First-principles data

We ran r2SCAN ΔSCF on r2SCAN+rVV10 geometries on a surface Co atom (bonded to 9 Co, and to C and Ga of the adsorbate; 0.2 Å above the adsorbate-free surface's top heavy atom) beside intact adsorbed GaMe3 on Co(0001) (clean surface) (θ = 1.19 nm⁻²) (remark: its lab check passed, but had no case like this; its calibration, in a metal, may not carry over; at best metastable, as a reacted form is lower; about the mean of a spin-split line) and found that its EB(Co 2p3/2) (EF = 0, calibrated to one experimental line) is 778.29 eV.